Calculated properties

## amorphous In-Ga oxide (In:Ga = 1:2), In atom (neighbours O at 2.08, 2.10, 2.14, 2.17 and 2.34 Å; nearest metal Ga at 2.98 Å; 2.14 Å from the defect) at an O vacancy (charge +2; the missing O was bonded to 2 In and 1 Ga; nearest metals Ga at 2.0 Å, In at 2.1 Å, In at 2.5 Å, In at 3.0 Å and In at 3.2 Å)
r²SCAN results
remark: such values missed their lab check, which had only other elements; a learned potential made the glass
quadrupole coupling C_Q of ¹¹⁵In: 310 MHz
field-gradient asymmetry η: 0.24

## gaseous BHI2, name: diiodoborane
binary-encounter-Bethe (BEB) theory on Hartree-Fock orbitals with an ωB97M-V threshold results
remark: this method missed its lab check
peak total electron-impact ionization cross section: 12.5 Å²

## a single Zr adatom at an A step (with a square microfacet) of Pd(111)
transition-state theory on PBEsol results
remark: the same calculation in r2SCAN+rVV10 missed its lab check on barriers; the adatom is metastable, as it's lower once it enters or rearranges the surface
rate per path of descending the step by a hop (25 °C): 6.9e-11 s⁻¹
rate per path of descending the step by a hop (100 °C): 2.3e-06 s⁻¹
rate per path of descending the step by a hop (250 °C): 0.34 s⁻¹
rate per path of descending the step by a hop (400 °C): 250 s⁻¹

## 4H-SiC in P63mc, Ge on Si's site next to interstitial H, on the quasi-cubic site of Si, net spin 0 μB at charge +1 and 1 μB at charge 0, in a metastable form at charge +1
HISS results
remark: one charge is never the lowest (negative U); this method missed its lab check
transition level above valence band (+1/0): 2.75 eV
transition level below conduction band (+1/0): 0.93 eV

## N₃Nb₄ in I4/mmm, Tiᵢ migration
optB86b-vdW on r2SCAN geometries results
remark: not checked against measurements
migration barrier (within the (001) plane): 2.01 eV
migration barrier (in all three dimensions): 3.26 eV
solution energy at the highest saddle (against bulk Ti): 7.33 eV

## Si₂Cl₆(ads) on Mo₃Si(110) with Si termination and a precoverage of 8.9 Si/nm², slab area 1.35 × 10⁻¹⁴ cm² per cell
optB88-vdW//rev-vdW-DF2 results
remark: the same calculation in rev-vdW-DF2 missed its lab check on clean surfaces
adsorption energy (negative if bound): -0.78 eV

## CH₃CH₂I* → C₂H₅* + I* on Rh(111) with 2.5 Me-amd per nm², 1.57 nm² cell, Me-amd: N,N'-dimethylacetamidinate
harmonic transition-state theory on optB88-vdW//rev-vdW-DF2 results
remark: the same calculation in rev-vdW-DF2 missed its lab check on clean surfaces' barriers; any barrier to entering the layer is left out
log10 of the reaction probability per collision from the gas (300 °C, if the layer doesn't block it): 0.0

## alpha-Al2O3 in R-3c, Ca on Al's site next to Ge on Al's site, charge +1, spin 1/2, about C1 symmetry, nucleus: Al with 6 O at 1.84 to 1.98 Å, 1.87 Å from the atom with the most spin
HSE results
remark: the isotropic part lacks core polarization
principal ²⁷Al hyperfine value (smallest in size): -10.1 MHz
principal ²⁷Al hyperfine value (middle in size): -12.1 MHz
principal ²⁷Al hyperfine value (largest in size): -12.7 MHz

## rhombohedral lanthanum aluminium oxide in R3̄c, aluminum-site silver
r²SCAN results
remark: the spin is unsure
local moment on the Ag atom (charge 0, in its PAW sphere): 0.81 μB
local moment on the Ag atom (charge -1, in its PAW sphere): 0.50 μB

## p(2×2)-O/Ir(111) (0.25 ML, fcc hollow), Ge atom (bonded to 4 Cl, and to O of the surface) of intact adsorbed GeCl4, surface concentration Γ = 0.98 nm⁻²
RPBE ΔSCF on r2SCAN+rVV10 geometries results
remark: not checked against measurements; a 3p hole stands in for the 3d one; at best metastable, as a reacted form is lower
core-level Ge 3d5/2 binding-energy shift (relative to Ge bonded to 4 Cl in gaseous GeCl4, after adding the adsorbate-free surface's work function): -3.03 eV

## GeH₄(ads) on clean Cu(100), coverage 0.99 per nm², reacted: split into GeH3 (on Cu) and H (on Cu), 1 Ge-H bond opened
rev-vdW-DF2 results
remark: the same calculation in r2SCAN+rVV10 missed its lab check
reactive adsorption energy from the gas (negative if exothermic): -1.05 eV

## Si–H- and NH-bearing β-Si₃N₄(0001) (6.0 and 6.0 per nm² respectively), one impact of a neutral 25 eV Ar atom, incidence along the surface normal, impact parameter 0.10 Å with respect to H at height 0.6 Å and 0.53 Å with respect to N at depth 0.2 Å, surface temperature 0 K, depth counted downward from the top host atom
r2SCAN molecular dynamics results
remark: one trajectory, not a mean
distance from the projectile to its nearest atom (at 1.2 fs): 2.94 Å
distance from the projectile to its nearest atom (at 7.1 fs): 2.30 Å
distance from the projectile to its nearest atom (at 13 fs): 1.70 Å
distance from the projectile to its nearest atom (at 19.8 fs): 1.48 Å
distance from the projectile to its nearest atom (at 26.2 fs): 1.82 Å
distance from the projectile to its nearest atom (at 28.6 fs): 1.81 Å

## InN (space group P63mc) with 1.39% S occupancy of the N sites (4.5×10²⁰ S atoms per cm³), periodic neutral impurities, r2SCAN lattice of the undoped host, spin-orbit coupling neglected
r²SCAN results
remark: the same calculation in HSE06 missed its lab check
rise of the absorption edge (undoped host with as many electrons in rigid bands): 1.357 eV
optical effective mass (undoped host with as many electrons in rigid bands): 0.334 m_e
unscreened plasma energy (undoped host with as many electrons in rigid bands): 1.36 eV

## (101) surface of α-cristobalite SiO₂ with 4.9 Q³ silanols/nm², those unreacted O-H bonds that were held in place (2 per cell) around the step O-Ru(C5H5)* + HCOOH → O-Ru(O2CH)* + CpH (earlier: RuCp2 binds at O-H and loses Cp as CpH), computational cell 1.6 nm² in area
finite-field PBEsol results
remark: not checked against measurements; each bond is taken as a local mode
summed infrared intensity of their stretches (before the step, field normal to the surface): 9 km/mol

## MgO in Fm-3m, N migration by the vacancy mechanism, path: the lowest for long-range travel, on O's site, paired with a vacancy of O, charge -1
HSE results
remark: a rival form or path lies close; not checked against measurements
lowest principal value of the saddle's elastic dipole less the ground state's orientation average (positive if it expands the crystal): 3.3 eV
middle principal value of the saddle's elastic dipole less the ground state's orientation average (positive if it expands the crystal): 3.5 eV
highest principal value of the saddle's elastic dipole less the ground state's orientation average (positive if it expands the crystal): 21.7 eV

## cobalt disilicide (CoSi₂) in Fm3̄m, (111) cleavage with C occupying interstitial sites on the fracture plane, fluorite-type structure, 2.05 C per nm² (1 per 4 primitive surface cells), charge-neutral cell, cleaved between atomic planes 1.53 Å apart, Si-terminated on both sides
r2SCAN+rVV10 on r2SCAN geometries results
remark: not checked against measurements
change in the relaxed work of separation per C atom (its segregation energy from the crystal to the new surface, negative if it embrittles): -1.08 eV
relative change in the relaxed work of separation (from the pure crystal's): -9.2 %
relaxed work of separation (both faces together): 3.49 J/m²